Simulation summary

gas-phase reaction Rh(EtCp)(CO)2 + NH3 → Rh(NH2)(CO)2 + EtCpH by r2SCAN-D4//PBE0-D3(BJ) (remark: not checked against measurements; the saddle lies below the separated products; the barrier from the reactants' complex may be much higher) => enthalpy of activation, ΔH‡, at T = 298 K for a single step, with separated reactants as the zero of enthalpy 105.3 kJ mol⁻¹
gas-phase reaction AlH2(NEt2) → AlH + HNEt2 by ωB97M(2)//PBE0-D3(BJ) (remark: not checked against measurements; the program warned about an electronic state) => one-step enthalpy of the transition state relative to the reactants at 298 K 284.7 kJ mol⁻¹
gas-phase reaction CoCp2 + NH3 → CoCp(NH2) + CpH by CCSD(T)//PBE0-D3(BJ) (remark: not checked against measurements; the saddle lies below the separated products; a ground state's spin is unsure; a large T1 diagnostic; the products need a change of spin; the barrier from the reactants' complex may be much higher) => enthalpy of activation, ΔH‡, at T = 298 K for a single step, with separated reactants as the zero of enthalpy 157.3 kJ mol⁻¹
the gas-phase abstraction HfF4 + SiH3 → HfF3 + SiH3F by CCSD(T)//ωB97X-D3(BJ) (remark: the same calculation in ωB97M-V missed its lab check on activation energies; strong spin-orbit coupling is left out; its basis overbinds saddles with such heavy atoms, so the barrier is probably too low) => activation enthalpy at 298 K relative to the separated reactants on the doublet surface 46.1 kJ mol⁻¹
gas-phase reaction Al(C2H5)3 + N2H4 → Al(NH2NH)(C2H5)2 + C2H6 by r2SCAN-D4//ωB97X-D3(BJ) (remark: the same calculation in ωB97M-V missed its lab check on activation energies) => ΔH‡(298 K) relative to separated reactants on the singlet surface -9.6 kJ mol⁻¹
gas-phase reaction Si(CH3)3(N(CH3)2) + Si(OH)(OSiH3)3 → Si(OH)(CH3)3 + Si(OSiH3)3(N(CH3)2), second reactant: a molecular model of a lone silanol; surface modeled: silica by PBE0-D3(BJ)//ωB97X-D3(BJ) (remark: not checked against measurements; part of the path wasn't followed, so the barrier may be higher) => ΔH‡(298 K) relative to separated reactants on the singlet surface 65.5 kJ mol⁻¹
gas-phase reaction Al(CH3)3 + Si(OH)(CH3)(OSiH3)2 → Al(OSi(CH3)(OSiH3)2)(CH3)2 + CH4, second reactant: a molecular model of a silanol beside a methyl; surface modeled: a low-k organosilicate by ωB97M-V//ωB97X-D3(BJ) (remark: not checked against measurements) => ΔH‡(298 K) relative to separated reactants on the singlet surface -32.2 kJ mol⁻¹
the gas-phase reaction Ge2H6 + NH3 → GeH2(GeH3)(NH2) + H2 by ωB97M-V//PBE0-D3(BJ) (remark: not checked against measurements; the barrier from the reactants' complex may be much higher) => enthalpy of activation, ΔH‡, at T = 298 K for a single step, with separated reactants as the zero of enthalpy 200.1 kJ mol⁻¹, G_TS − ΣG(separated reactants) at 298 K and 1 bar, one step 240 kJ mol⁻¹, G_TS − ΣG(separated reactants) at 500 K and 1 bar, one step 267 kJ mol⁻¹, G_TS − ΣG(separated reactants) at 700 K and 1 bar, one step 294 kJ mol⁻¹